the gas-phase protolysis PtH3F3 + H2 → PtH4F2 + HF | ωB97X-D3(BJ) | reactive hydrogen–hydrogen bond length in the second reactant 0.76 angstrom | Mayer bond index of the reacting H–H bond of the second reactant 1.00
a-HfO2 with each replaced O exchanged for 2 F, 7.5 per nm², starting from the bare surface, recoil ejection of HfF5 from the surface, whole-group outward normal kick of HfF5 (shared ligands counted), surface bonds 2 Hf-F + 4 F-Hf, Hf depth 1.82 Å below the highest atom, 1.19 nm² cell at 0 K | r²SCAN (remark: a learned potential made the glass) | ⟨d(Hf-F)⟩ to the surface before the kick 2.12 angstrom | ⟨d(F-Hf)⟩ to the surface before the kick 2.09 angstrom | mean hafnium-fluorine bond length within the group before the kick 2.04 angstrom | sum of Bader charges over the group's atoms prior to recoil -0.74 e | pre-kick Bader charge of the kicked Hf 2.80 e | pre-recoil average Bader net charge of the fluorine atoms bonded to it -0.77 e
amorphous Ga-Zn oxide (Ga:Zn = 2:1), O atom (bonded to 2 Ga and 1 Zn; 3.35 Å from the defect) at an O vacancy (charge +2; the missing O was bonded to 2 Ga and 1 Zn; nearest metals Zn at 1.9 Å, Ga at 2.5 Å, Ga at 2.8 Å, Ga at 2.8 Å and Ga at 3.2 Å) | r²SCAN (remark: such values missed their lab check; a learned potential made the glass) | ¹⁷O quadrupolar coupling constant C_Q 4.94 MHz | asymmetry parameter η of the electric field gradient tensor 0.84
β-Si3N4(0001) with NH2 at 6.0 × 10¹⁴ cm⁻² and NH at 6.0 × 10¹⁴ cm⁻², reaction Ga-N-H* + SiH2Cl2 → Ga-N-SiH2Cl* + HCl (next cycle's ligand exchange; following N-H* + GaMe3 → N-GaMe2* + CH4 and then N-GaMe2* + NH3 → N-GaMe(NH2)* + CH4 and then N-GaMe(NH2)* + NH3 → N-Ga(NH2)2* + CH4; the grafted Ga is bonded to one N and one NH2 of the surface), 1.50 nm² surface cell | rev-vdW-DF2//r²SCAN+rVV10 (remark: r2SCAN+rVV10 missed its lab check on barriers; a higher saddle may lie on the way) | E_a (from the adsorbed state) 1.06 eV | saddle-point energy relative to the reactant asymptote -0.27 eV | ΔE‡_rev (from an intermediate) 1.01 eV | maximum rise in energy from any state to a later one on the full reaction and desorption profile 1.26 eV